Calculated properties

With DFT (PBE), we obtain for HfWSe5 (I4mm) a volume per atom of 41 Å3/atom.